DFT results

We ran r2SCAN+rVV10 on (2,4-dimethylpentadienyl)(ethylcyclopentadienyl)ruthenium adsorbed on 4H-SiC(0001), with one OH on each top Si atom (coverage 1.02 per nm², intact) (remark: an idealized termination) and found that its net Bader charge on the adsorbate is 0.02 e and its vacuum level shift on adsorption is -0.34 eV.

When an isolated slab with 8 metal-atom layers built from bulk ferroelectric Pca21 HfO2 in the (101) orientation (polar axis along c, 1 H2O adsorbed on each surface and 1 H⁺ transferred from the positive to the negative surface per 36 Å² cell) is calculated with LDA on r2SCAN+rVV10 geometries (remark: not checked against measurements), the surface energy (mean of both faces, relative to the crystal and free H2O at 0 K) is 0.9 J/m2, the energy relative to the bulk monoclinic (P21/c) phase and free H2O at 0 K is 316.8 meV per cation, the energy of the crystal that it was cut from relative to the bulk monoclinic (P21/c) phase is 48.6 meV per cation and the energy change from the bare film (per cell, taking up H2O, negative if favorable) is -5.732 eV.

We ran optB86b-vdW on a 5-layer stack of MoS2 in AbA BcB CaC BcB CbC stacking (stacking listed bottom to top, anions in uppercase) (remark: not checked against measurements) and found that its valence band maximum relative to the vacuum above is -5.477 eV and its conduction band minimum relative to the vacuum above is -4.508 eV.

When the gas-phase reaction GaMe2(NHEt) → GaMe2(NH2) + C2H4 is calculated with PBE0-D3(BJ) (remark: not checked against measurements; a lower saddle may have been missed), the activation enthalpy at 298 K (one step) is 278.9 kJ/mol and the activation entropy at 298 K and 1 bar (one step) is 4 J/(mol K).

We ran RPBE on rescaled r2SCAN geometries on cleavage through a sheet of Al on Ru sites in the (0001) plane of Ru (P63/mmc) (3.95 Al per nm² or 1 per 4 primitive cells of the plane, neutral cell, cut between atomic planes 2.13 Å apart) (remark: the same calculation in r2SCAN missed its lab check; may be of another magnetic state) and found that its change in the relaxed work of separation per Al atom (its segregation energy from the crystal to the new surface, negative if it embrittles) is -0.77 eV and its relative change in the relaxed work of separation (from the pure crystal's) is -9.8 %.

When an O atom (bonded to 1 In and 3 Zn at 1.93 to 2.17 Å) in amorphous oxide with a metal composition of In:Ga:Zn = 5:1:6 (sample 3, generated by quenching, no defect introduced) is calculated with r²SCAN (remark: such values missed their lab check; a learned potential made the glass), the quadrupole coupling C_Q of ¹⁷O is -2.07 MHz and the field-gradient asymmetry η is 0.72.

When the Co + I system (two neutral atoms in free space) (lowest-lying state found, unrestricted orbitals) is calculated with scalar-relativistic r2SCAN, the expectation value of S² (0.7 Å apart) is 0.00, the expectation value of S² (0.8 Å apart) is 0.00, the expectation value of S² (0.9 Å apart) is 0.00, the expectation value of S² (1 Å apart) is 0.00, the expectation value of S² (1.1 Å apart) is 0.00 and the expectation value of S² (1.2 Å apart) is 2.00.

When a V(Al) center in intermetallic AuAl2 (Fm-3m) is calculated with RPBE + dilute-defect thermodynamics (remark: not checked against measurements), the effective formation energy at low temperature (stoichiometric crystal) is 1.15 eV.

When H interstitial in amorphous In-Ga-Zn-O (In:Ga:Zn = 2:2:1) (mean over 3 sites with 1 Ga + 1 Zn around the site, Fermi level at the conduction band minimum, against ½H2) is calculated with HSE (remark: a learned potential made the glass; not checked against measurements), the formation energy (charge -1, counting only the hydride at -1) is 1.37 eV.

We ran RPA+rSE@PBEsol//r2SCAN+rVV10 on Si(100)-(2×1) with one F on each dimer atom and adsorbed SiH4 (0.85 intact molecules per nm²) (remark: not checked against measurements) and found that its adsorption energy (negative if bound) is -0.25 eV.

When the aqueous cleavage of the W-O bond of WO2(OH)-OWO2OH (a cluster model of WO3) by two HF (3 further explicit waters, etchant at 1 mol/L, its parts already together, a path on which the metal first binds the new group) is calculated with ωB97M-V/SMD//B3LYP-D4 (remark: this method missed its lab check; no saddle was found, so a constrained structure stands in for it; includes the metal's uptake of water; the metal may hold too few waters; forms with a further bridge, which can be much lower, were left out), the electronic energy of the third transition state relative to the separated reactants (W-O breaks) is -76.9 kJ/mol.

We ran a collision-limit estimate on r2SCAN-D4//PBE0-D3(BJ) on the gas-phase reaction SbCl3(PMe3) → SbCl3 + PMe3 (remark: not checked against measurements) and found that its log10 of an upper bound on the high-pressure rate constant in s⁻¹ (200 °C) is 10.8, its log10 of an upper bound on the high-pressure rate constant in s⁻¹ (300 °C) is 12.2 and its log10 of an upper bound on the high-pressure rate constant in s⁻¹ (400 °C) is 13.1.